Simulation summary

Q: What does PBE+D3(BJ) give for ZrSnO4 [P-3m1] (+1.5% biaxial strain in the (0001) plane)?
A: The calculated electronic band gap is 1.93 eV.